First-principles data

compound; case; method; remark; result
amorphous InGaZnO4 of low density (5.53 g/cm³); "O atom (bonded to 1 Ga and 3 Zn; 3.72 Å from the defect) at an O vacancy holding two H (charge +2; as one H on metal and a hydroxyl; the missing O was bonded to 1 In and 2 Ga; nearest metals Ga at 1.7 Å, In at 2.2 Å, Ga at 2.5 Å, Zn at 3.0 Å and Ga at 3.5 Å)"; LAK on r2SCAN geometries; "such values missed their lab check; a learned potential made the glass"; ¹⁷O QCC (C_Q) -1.13 MHz
amorphous In-Ga-Zn-O (In:Ga:Zn = 1:3:2); "O atom (bonded to 1 In and 2 Ga; 3.17 Å from the defect) at interstitial H (charge -1; as H on metal; nearest metals Zn at 1.7 Å, In at 1.8 Å, Ga at 2.8 Å, In at 3.2 Å and Zn at 3.2 Å)"; r2SCAN; "such values missed their lab check; a learned potential made the glass; the structure isn't a minimum in HSE06; usually not the lowest form at this charge"; "¹⁷O QCC (C_Q) 5.35 MHz; EFG asymmetry parameter η 0.40"
Ga2O3 in the amorphous state; "O atom (bonded to 3 Ga; 2.82 Å from the defect) (the lower in coupling of 2 such) at an O vacancy (charge 0; the missing O was bonded to 3 Ga; nearest metals Ga at 1.4 Å, Ga at 1.6 Å, Ga at 2.1 Å, Ga at 3.0 Å and Ga at 3.4 Å)"; HSE06 on r2SCAN geometries; "such values missed their lab check; a learned potential made the glass"; ¹⁷O QCC (C_Q) 5.91 MHz
amorphous Ga-Zn-O with Ga:Zn = 2:1; "O atom (bonded to 3 Ga; 2.64 Å from the defect) at an O vacancy holding one H (charge +1; as H on metal; the missing O was bonded to 3 Ga; nearest metals Ga at 1.8 Å, Ga at 2.0 Å, Ga at 2.3 Å, Ga at 3.3 Å and Zn at 3.4 Å)"; LAK on r2SCAN geometries; "such values missed their lab check; a learned potential made the glass"; ¹⁷O QCC (C_Q) 5.76 MHz